formula & space group & method & bulk modulus [GPa] \\
\hline
rhombohedral YZr$_{3}$Co$_{8}$ & R3m & r2SCAN & 151 \\